Calculated properties

## reaction Co(Me-amd)2* → Co(Me-amd)* + Me-amd* on Co/Si-terminated CoSi(100), Me-amd: N,N'-dimethylacetamidinate
RPBE//rev-vdW-DF2 results
remark: this method puts whole depositions too far uphill
reaction energy (each species adsorbed separately): -0.32 eV